First-principles data

Calculations on Ba2SiS2Se2 (space group P21/m) with PBEsol yield a bulk modulus of 33 GPa. Calculations on ordered Ti$_{0.5}$Hf$_{0.5}$C (space group R$\bar{3}$m) with PBEsol yield a density of states within about 0.2 eV of the Fermi level of 0.150 states/eV per atom, a mean Fermi velocity of 5.700 10⁵ m/s, a Drude plasma energy (mean over directions) of 3.560 eV, a Drude plasma energy (in the basal plane) of 3.486 eV, a Drude plasma energy (along c) of 3.704 eV and a resistivity times mean free path, ρλ (mean over directions) of 25.21 10⁻¹⁶ Ω m². Calculations on Mn2RhB2 (space group Cmmm) with r²SCAN yield an energy of formation of -0.42 eV per atom. With HSE06, we obtain for Pb$_2$MgS$_3$ (space group P$\bar{3}$m1) a density of 6.301 g/cm³, a mean distance to the nearest neighbour of 2.819 Å, a lattice constant a of 4.022 Å, a lattice constant c of 10.06 Å and a mean distance from the Pb site to its 6 nearest neighbours of 2.955 Å.